N dangling bond (backed by two Si) with added F near the interface of Si3N4 on the polar faces of Al0.25Ga0.75N, interface 2, Al0.25Ga0.75N (000-1) (N face)/amorphous Si3N4, d = 1.8 Å into the Si3N4 | HSE (remark: one site in one model; shallow levels aren't counted; a lower structure may be missing; the passivant doesn't stay bonded at the defect; the defect moves or rebonds away from this site; a nearby site is lower; a lower state of another sort isn't counted; the carrier is trapped on other atoms nearby) | equilibrium trap charge state with the Fermi level at E_v of Al0.25Ga0.75N: 1 e | most stable defect charge when the Fermi energy is at the bottom of the Al0.25Ga0.75N conduction band: -2 e
substitutional Se on the site of a threefold N with two Ga and one Al neighbours, near the SiO2/polar Al0.25Ga0.75N interface, interface 2 (SiO2 on N-polar Al0.25Ga0.75N(000-1)), 1.1 Å into the Al0.25Ga0.75N | HISS (remark: one site in one model; shallow levels aren't counted; a charge that is stable in HSE06 wasn't tried in r2SCAN; its depth differs with its charge) | equilibrium trap charge state with the Fermi level at E_v of Al0.25Ga0.75N: 2 e | most stable defect charge when the Fermi energy is at the bottom of the Al0.25Ga0.75N conduction band: 0.00 e